Calculated properties

* Cu₂AlGaI₈ (copper aluminum gallium iodide) [C2]: PET-MAD-S 1.6 (machine-learned potential) isotropic shear modulus μ (Hill approximation) 7.75 GPa, aggregate Young's modulus Y (VRH) 18.73 GPa, highest zone-center phonon frequency of the computed cell 328.6 1/cm, excess enthalpy over a mechanical mixture of I4̄ CuGaI₄ and I4̄ CuAlI₄ -0.221 meV/atom, Poisson's ratio νH in the Hill approximation 0.208, longitudinal sound speed in the polycrystalline material 2.129 km/s
* InB₄P₃As₂ [R3m], external pressure of 1.5 GPa: r2SCAN (remark: without LO-TO splitting) maximum zone-center phonon frequency (no LO-TO splitting) 779 1/cm
* BaZn₂N₂ (barium zinc nitride) [P3̄m1]: SCAN average volume per atom 14.7 Å3/atom
* Ti-Al-Ag compound Ti₂Al₃Ag₃ [Pm]: PBEsol (remark: doubtful: the cells may differ in a second way, such as a distortion that only some of them made, so their differences needn't come from the stated change) average volume per atom 16.1 Å3/atom
* ordered InP₀.₂₅Sb₀.₇₅ [Amm2], in the Ga₄PSb₃ lattice: r2SCAN mean nearest-neighbour distance 2.548 angstrom, average distance from the In site to its 4 nearest neighbors 2.609 angstrom
* AlVO4 [P2/c]: HLE17 calculated minimum direct band gap 1.525 eV
* Ca₂MgNAs [P4/mmm]: SevenNet-0 (machine-learned potential) average volume per atom 19.6 Å3/atom
* K₂NiCl₄ (potassium nickel chloride) [P4/mmm]: LDA bulk modulus B 20 GPa
* Ca-Hf-Ir-Al compound CaHfIrAl [F4̄3m]: r2SCAN electron effective mass m* 0.84 m₀
* MgHg4SeTe4 [Imm2], at 2 GPa: LC-ωPBE calculated minimum direct band gap 4.796 eV
* Pt5Au [P4/mmm], +1.2% biaxial strain in the (001) plane: HSE12 density of states within about 0.2 eV of the Fermi energy 0.846 states/eV per atom, elastic strain energy 2.397 meV/atom, average in-plane stress (tensile positive) 0.854 GPa
* Ta-Mo compound Ta₅Mo [P3̄m1]: HSE03 bulk modulus B 214 GPa
* SrCaMgSe3 [C2/c]: PBEsol average volume per atom 25.2 Å3/atom
* Sr₂Mn₂OSe₂F₂ [I4/mmm]: r2SCAN lowest zone-center optical phonon frequency (negative if imaginary) 63.86 1/cm
* PbCr₂O₆ (lead chromium oxide) [P3̄1m]: r2SCAN density of states within about 0.2 eV of the Fermi energy 0.457 states/eV per atom, spin polarisation in the vicinity of the Fermi level 89.39 %, largest atomic spin magnetic moment 1.343 Bohr magnetons
* Ta₂NbSi₂ (tantalum niobium silicide) [P4/mbm]: r2SCAN average volume per atom 15.7 Å3/atom